Computed values

Task: estimate the r2SCAN+rVV10 result for 1.9 HCl/nm² adsorbed on hydroxylated monoclinic ZrO2(001) with an initial bridging-OH coverage of 7.5 nm⁻² (surface unit cell of 1.07 nm²) (remark: from a provisional projection).
Answer: mean ICOHP of the intact back bonds to O before the modification (surface Zr bonded to 1 Cl of the added atoms) -4.60 eV and mean ICOHP of the intact back bonds to O after the modification (surface Zr bonded to 1 Cl of the added atoms) -4.13 eV

Q: What does CCSD(T)//ωB97X-D3(BJ) give for the gas-phase dissociation MgCp(NCO) → MgCp + NCO (remark: not checked against measurements)?
A: The bond dissociation energy at 0 K is 4.93 eV.

Task: estimate the PBEsol on HSE06 geometries result for C on O's site next to Ti on Hf's site in monoclinic HfO2 (P21/c) (charge -1, spin 1/2, on the O site with 4 Hf at a mean 2.20 Å, about C1 symmetry, nucleus: Ti with 6 O at 1.93 to 2.36 Å and 1 C at 1.98 Å, part of the defect, 1.98 Å from the atom with the most spin) (remark: transition-metal guests' couplings missed their lab check; this charge is never the stable one; the orbital term is left out, and may be large).
Answer: axial ⁴⁷Ti hyperfine coupling b (A∥ = a + 2b) -0.80 MHz

Q: What does r2SCAN+rVV10 give for a surface O atom (bonded to H and Si, and to Ta of the adsorbate; donating an H bond to O; 0.2 Å below the adsorbate-free surface's top heavy atom) beside intact adsorbed TaBr5 on α-cristobalite SiO2(101) with 4.9 Q³ silanols/nm² (areal coverage of 0.61 per square nanometer)?
A: The bond length O-H is 0.98 Å, the bond length O-Si is 1.68 Å, the bond length O-Ta (to the adsorbate) is 2.33 Å and the hydrogen-bond length from H to its acceptor (donated to O) is 2.18 Å.